Computed values

* Li-Ta co-doped wurtzite GaN with 16.7% Li and 16.7% Ta on the cation sites, fully relaxed, single Ga32Li8Ta8N48 SQS: r²SCAN+rVV10 (remark: not checked against measurements; functionals disagree widely) electromechanical coupling factor kt² 4.4 %
* wurtzite-type ZnO containing Ce at 4.17% of cation sites and charge-balancing cation vacancies at 4.17% of cation sites, fully relaxed, single Zn44Ce2O48 SQS: PBEsol (remark: not checked against measurements) electromechanical coupling factor kt² 4.9 %